Computed values

bare β-Ga2O3(010), surface Ga atom (bonded to H and 3 O; level with the adsorbate-free surface's top heavy atom) beside reacted trisilylamine (split into H8NSi3 (on Ga and O) and H (on Ga)), coverage 0.73 per nm² by HSE06 ΔSCF on r2SCAN+rVV10 geometries (remark: its lab check passed, but had no case like this; the surface is metastable, as it has a lower form; its calibration, in a metal, may not carry over; other products may be lower) -> Ga 2p3/2 binding energy (referenced to the vacuum level of the adsorbate-free surface, calibrated to one measured line) 1123.30 eV
bare GaAs(110), surface Ga atom (bonded to 3 As, and to Cl of the adsorbate; 0.3 Å below the adsorbate-free surface's top heavy atom) beside reacted Si2Cl6 (split into Cl5Si2 (on As) and Cl (on Ga)), coverage 0.74 per nm² by PBEsol ΔSCF on r2SCAN+rVV10 geometries (remark: its lab check passed, but had no case like this; its calibration, in a metal, may not carry over; other products may be lower) -> Ga 2p3/2 binding energy (referenced to the vacuum level of the adsorbate-free surface, calibrated to one measured line) 1121.79 eV
clean GaN(10-10) slab, surface Ga atom (bonded to 4 N, and to Al of the adsorbate; 1.2 Å below the adsorbate-free surface's top heavy atom) beside intact adsorbed AlCl3, at a coverage of 1.01/nm² by PBEsol ΔSCF on r2SCAN+rVV10 geometries (remark: its lab check passed, but had no case like this; its calibration, in a metal, may not carry over; at best metastable, as a reacted form is lower) -> Ga 2p3/2 binding energy (referenced to the vacuum level of the adsorbate-free surface, calibrated to one measured line) 1121.69 eV